Calculated properties

compound; space group; system; functional; remark; result
Ba2TiS4; Pnma; conduction-band electrons; HSE06 + SOC; -; highest power factor normalised by the relaxation time at 900 K 15 ×10¹⁰ W/(m K² s)
TaVO5; P21/c; tungsten substitutional on tantalum (W(Ta)), crystallographic site 4e at (0.06, 0.25, 0.36), synthesis conditions most favoring the defect; r2SCAN with HSE06 band edges; further charges may be stable; midgap formation energy -0.96 eV
cubic titanium disulfide; -; conduction-band electrons; HSE06 + SOC; -; Seebeck coefficient (1e+18 cm⁻³ doping, 600 K) -88 μV/K
orthorhombic FeB(110)/cubic PbS(100) interface; -; -; r2SCAN+rVV10 with HSE06 band edges; this method failed a lab check: a barrier's change between two metals on one substrate; n-type SBH -0.04 eV
CaMn5O7; P21/m; -; r2SCAN+U; -; K_0 129 GPa
TaRh6Pt5; Cmmm; -; DFT-r2SCAN; -; EFG asymmetry (Ta) 0.88
V2RuIr; P21/m; -; DFT-r2SCAN; -; 46 component of the elastic stiffness tensor in Voigt notation -18.5 GPa
B2AsP; P-4m2; interstitial boron (B(i)); r2SCAN with HSE06 band edges; further charges may be stable; "charge-state transition level (+/0) referenced to the VBM 0.70 eV; donor ionization energy (+/0) 1.10 eV; acceptor ionization energy (0/-) 1.25 eV; charge-state transition level (0/-) under the CBM 0.56 eV"
KMo(SO4)2; P-3; -; r2SCAN + SOC; -; "m_L(Mo) with spins along the c direction -0.063 μ_B; m_L(Mo) with spins along the a direction -0.070 μ_B"
thallium molybdate; C2; -; DFT-r2SCAN; -; "Tl a-axis RMS displacement at 298 K 0.186 Å; rms vibrational amplitude of Tl in the b direction at 298 K 0.186 Å; Tl c-axis RMS displacement at 298 K 0.177 Å; Mo a-axis RMS displacement at 298 K 0.141 Å; rms vibrational amplitude of Mo in the b direction at 298 K 0.146 Å; Mo c-axis RMS displacement at 298 K 0.139 Å"
Cs3AcF7; Cm; -; r2SCAN shifted to the HSE06 gap; -; α_direct at λ = 589 nm 27 per μm
CaNi2O3(O2); Pmmn; -; r2SCAN+U shifted to the HSE06 gap; -; α_direct at λ = 589 nm 15 per μm